Computed values

Within r2SCAN+rVV10, the band of the Si-O stretch of OH bonded to Hf and Si (mixed with the C-C stretch of CH3 bonded to C; one mode per cell) at the reacting site after the step O-H* + Hf(OiPr)4 → O-Hf(OiPr)3* + iPrOH on α-cristobalite SiO2(101) with 4.9 single silanols per nm² (1.6 nm² cell) (remark: the product may have lower forms) is found to have an average length of the stretching bonds of 1.659 Å, a Cartesian IFC between the bonded atoms in the bond direction of 21.1 eV/Å² and a contribution of the assigned motion to the band of 64 %.